{"compound": "monoclinic zirconium(IV) oxide", "system": "magnesium on the zirconium site complexed with an oxygen monovacancy (MgZr–VO), charge +1, spin 1/2, on the O site with 3 Zr at a mean 2.09 Å, about C1 symmetry, nucleus: Zr with 7 O at 2.03 to 2.27 Å, 2.21 Å from the atom with the most spin", "method": "PBEsol on HSE06 geometries", "remark": "this charge is never the stable one; the isotropic part lacks core polarization", "Zr-91 spin-dipolar hyperfine constant A_dip (A∥ = A_iso + 2A_dip) [MHz]": 0.19}